Calculated properties

According to DFT (PBEsol), Zn8S6SeTe in R3m has a G_H of 31.89 GPa, a VRH-averaged elastic modulus E of 83.28 GPa, an elastic stiffness c11 of 121.9 GPa, an elastic stiffness c12 of 48.96 GPa, an elastic stiffness c13 of 42.04 GPa and an elastic stiffness c33 of 133.0 GPa. According to PET-OMat-S (machine-learned potential), In6P3SbAs2 in C2/m has a G_H of 23.79 GPa, a VRH-averaged elastic modulus E of 62.73 GPa, a maximum zone-centre vibrational frequency of the computational cell of 230.6 cm-1, an isotropic Poisson ratio (VRH) of 0.319, a v_L (polycrystal) of 3.787 km/s and a transverse sound velocity v_t of the polycrystalline aggregate of 1.954 km/s. According to MACE-MPA-0 (machine-learned potential), Al2In2NAsSb2 in Fmm2, orthorhombic (remark: doubtful: it relaxed to a cell whose proportions differ from the given one's by over 8%) has a G_H of 18.09 GPa, a VRH-averaged elastic modulus E of 49.48 GPa, an isotropic Poisson ratio (VRH) of 0.367, a v_L (polycrystal) of 4.077 km/s, a transverse sound velocity v_t of the polycrystalline aggregate of 1.867 km/s and a Debye temperature Θ_D from the average sound velocity of 215.3 K. According to DFT (PBEsol), KNa5H4F2 in Cm, monoclinic has a G_H of 19.36 GPa, a VRH-averaged elastic modulus E of 46.95 GPa, a maximum zone-centre vibrational frequency of the computational cell of 912.5 cm-1, a formation energy referenced to the P-3m1 phases of K3H2F and Na3H2F of 20.66 meV per atom, an isotropic Poisson ratio (VRH) of 0.213 and a v_L (polycrystal) of 5.318 km/s. According to DFT (PBEsol), ordered PbS0.2Te0.8 in C2/m, monoclinic has a G_H of 27.17 GPa, a VRH-averaged elastic modulus E of 68.33 GPa, an isotropic Poisson ratio (VRH) of 0.257, a v_L (polycrystal) of 3.171 km/s and a transverse sound velocity v_t of the polycrystalline aggregate of 1.813 km/s. According to PET-MAD-S 1.6 (machine-learned potential), Ru2ZnP in P4/mmm, tetragonal has a G_H of 105.9 GPa, a VRH-averaged elastic modulus E of 271.0 GPa, an elastic stiffness c11 of 409.3 GPa, an elastic stiffness c12 of 136.7 GPa, an elastic stiffness c13 of 106.3 GPa and an elastic stiffness c33 of 336.6 GPa. At the PET-OMAD-S+D3(BJ) (machine-learned potential) level, KRbNa2S2 in P4mm, tetragonal shows a G_H of 14.78 GPa, a VRH-averaged elastic modulus E of 37.75 GPa, an elastic stiffness c11 of 50.95 GPa, an elastic stiffness c12 of 9.93 GPa, an elastic stiffness c13 of 21.99 GPa and an elastic stiffness c33 of 44.63 GPa. According to PET-MAD-S 1.6 (machine-learned potential), VWGe2Si2 in C2/m has a G_H of 143.7 GPa, a VRH-averaged elastic modulus E of 337.8 GPa, an isotropic Poisson ratio (VRH) of 0.175, a v_L (polycrystal) of 6.445 km/s, a transverse sound velocity v_t of the polycrystalline aggregate of 4.044 km/s and a Debye temperature Θ_D from the average sound velocity of 553.5 K. At the DFT-LDA level, SrPb3S4 in Pm-3m shows a G_H of 33.45 GPa, a VRH-averaged elastic modulus E of 85.48 GPa, a maximum zone-centre vibrational frequency of the computational cell of 225.0 cm-1, a formation energy referenced to the Fm-3m phases of PbS and SrS of -11.75 meV per atom, an isotropic Poisson ratio (VRH) of 0.278 and a v_L (polycrystal) of 3.960 km/s. According to DFT (PBEsol), Zn5CdS4Te2 in Cm has a G_H of 26.99 GPa, a VRH-averaged elastic modulus E of 70.94 GPa, a maximum zone-centre vibrational frequency of the computational cell of 316.6 cm-1, a formation energy referenced to the Imm2 phases of Zn3S2Te and Cd3S2Te of 12.55 meV per atom, an isotropic Poisson ratio (VRH) of 0.314 and a v_L (polycrystal) of 4.451 km/s. At the DFT (PBEsol) level, NaCuHgSnS4 in I-4 shows a G_H of 15.13 GPa, a VRH-averaged elastic modulus E of 41.41 GPa, an elastic stiffness c11 of 66.39 GPa, an elastic stiffness c12 of 46.17 GPa and an elastic stiffness c13 of 46.80 GPa. At the SevenNet-l3i5 (machine-learned potential) level, Nb4InC2S in P-6m2, hexagonal shows a G_H of 61.94 GPa, a VRH-averaged elastic modulus E of 163.9 GPa, an elastic stiffness c11 of 232.6 GPa, an elastic stiffness c12 of 105.2 GPa, an elastic stiffness c13 of 113.4 GPa and an elastic stiffness c33 of 263.5 GPa. According to MACE-MPA-0 (machine-learned potential), Sr5Bi2O2 in P4/mmm, tetragonal has a G_H of 24.49 GPa, a VRH-averaged elastic modulus E of 61.76 GPa, an elastic stiffness c11 of 63.29 GPa, an elastic stiffness c12 of 40.84 GPa, an elastic stiffness c13 of 22.73 GPa and an elastic stiffness c33 of 88.67 GPa. According to MACE-MPA-0 (machine-learned potential), Cs3PS3 in R3m, rhombohedral has a G_H of 4.55 GPa, a VRH-averaged elastic modulus E of 12.37 GPa, an elastic stiffness c11 of 20.64 GPa, an elastic stiffness c12 of 6.02 GPa, an elastic stiffness c13 of 12.66 GPa and an elastic stiffness c33 of 40.49 GPa. At the SevenNet-0 (machine-learned potential) level, ordered HgS0.8Se0.2 in Cm, monoclinic shows a G_H of 11.26 GPa, a VRH-averaged elastic modulus E of 31.22 GPa, an isotropic Poisson ratio (VRH) of 0.387, a v_L (polycrystal) of 2.903 km/s, a transverse sound velocity v_t of the polycrystalline aggregate of 1.249 km/s and a Debye temperature Θ_D from the average sound velocity of 138.6 K. According to PET-OMat-S (machine-learned potential), Ga4PAsSb2 in Pmm2 has a G_H of 33.01 GPa, a VRH-averaged elastic modulus E of 82.19 GPa, an isotropic Poisson ratio (VRH) of 0.245, a hardness (Vickers, empirical estimate) of 4.985 GPa, a v_L (polycrystal) of 4.414 km/s and a transverse sound velocity v_t of the polycrystalline aggregate of 2.566 km/s.